{"compound": "CuPt-ordered In0.5Ga0.5Sb", "space_group": "R3m", "method": "r²SCAN", "total-energy difference E − E_C222 [meV/atom]": -231.3}